According to r2SCAN+rVV10, HfO2 (polar orthorhombic Pca2₁) doped with La on 6.25% of the cation sublattice and charge-balanced by vacancies on 1.56% of O sites (epitaxially strained to the (111) plane of the polar phase at -2% biaxial strain, in its own lowest-energy orientation, single Hf30La2O63 SQS) has a mean Bader charge on La atoms of 2.14 e, a mean Bader charge on Hf atoms of 2.72 e and a mean Bader charge on O atoms of -1.36 e.